DFT results

| Formula | Space group | Case | Method | Remark | Result | measured |
|---|---|---|---|---|---|---|
| In2GaSe3 | P1 | Ge substituting for Ga (site 2 of 2), 1 in 6 | PBE+D3(BJ) | - | substitution energy 1.43 eV | - |
| WMoCuAl5 | Cmmm, No. 65 | neutral Mo-on-W antisite, biaxially strained by +1.5% in the (110) plane (ordered-cell indices), supercell of 32 atoms | rev-vdW-DF2 | - | density of states within about 0.4 eV of the Fermi level 0.193 states/eV per atom | - |
| face-centered cubic platinum | - | - | EAM (force field) | - | shear modulus (Hill average) 42.99 GPa; Young's modulus (Hill average) 121.6 GPa; elastic constant C11 264.8 GPa; elastic constant C12 222.5 GPa; elastic constant C44 68.95 GPa; Poisson's ratio (Hill average) 0.414 | shear modulus = 60.9 GPa (fcc, 298 K, annealed), Young's modulus = 171 GPa (fcc, 293 K, static), C11 = 358 GPa (fcc), C12 = 251 GPa (fcc), C44 = 76.5 GPa (single crystal, 300 K), Poisson's ratio = 0.39 |
| YSi2NbO8 | I-4, No. 82 | substitutional N on the O site (site 1 of 2), 1 in every 16 substituted | GGA-PBEsol | - | substitution energy 4.69 eV | - |
| cadmium telluride (CdTe) | - | thin film exposing the (10-10) face, thickness t ≈ 12 Å | PBEsol+D3(BJ) | - | ionization potential 5.36 eV | - |
| LaLuY2O6 | Cm, No. 8 | (010) surface, 3.6 Å slab | PET-OMat-S (machine-learned potential) | - | surface energy 1.00 J/m2 | - |
| SnCSi6 | R3m, No. 160 | substitutional Sb on the C site, 1 in every 4 substituted | DFT-LDA | - | density of states within about 0.4 eV of the Fermi level 0.132 states/eV per atom | - |
| 2-MnP4 | P-1 | Fe substituting for Mn, 25% Fe | WC | doubtful: the moment doesn't fit the electron count, so bands are partly filled on this k-mesh | computed gap between filled and empty levels 0.000 eV | - |
| La2NP | R-3m, No. 166 | - | DFT-LDA | - | density of states within about 0.4 eV of the Fermi level 0.183 states/eV per atom | - |
| ReSTe | F-43m, No. 216 | - | RPBE | doubtful: it includes the strain energy of another functional's geometry | formation energy -0.30 eV/atom | - |
| WSiC2 | R3m | Al substituting for Si, 1 in 7 | DFT-LDA | - | density of states within about 0.4 eV of the Fermi level 0.374 states/eV per atom | - |
| Hf2S3Se | P3m1, No. 156 | neutral Se vacancy defect, 24 atoms per supercell, pure elements as reference | MACE-MPA-0+D3(BJ) (machine-learned potential) | - | formation energy 3.14 eV | - |
| KTaO3 | Pm-3m | N substituting for O, 16.7% N | AM05 | - | net spin moment of the cell 1 μB; largest spin moment on one atom 0.570 μB | - |
| HfZrN2 | P2/m, No. 10 | - | GGA-PBEsol | - | computed band gap 0.00 eV | - |
| HfZrCu | I4mm, No. 107 | (100) surface, 7.9 Å slab | PET-MAD-S 1.6 (machine-learned potential) | - | surface energy 2.12 J/m2 | - |
| Pb2SnS2Te | P3m1, No. 156 | (11-20) surface, 6.5 Å slab | HSE03 | - | ionization potential 4.57 eV | - |